Simulation summary

With PET-OMat-S (machine-learned potential), we obtain for CoPtNi₂ (R3̄m, rhombohedral) an elastic constant C44 of 78.21 GPa, a Poisson's ratio (Hill average) of 0.300, a longitudinal speed of sound in a polycrystal of 5.225 km/s, a transverse speed of sound in a polycrystal of 2.793 km/s and an elastic Debye temperature of 402.2 K.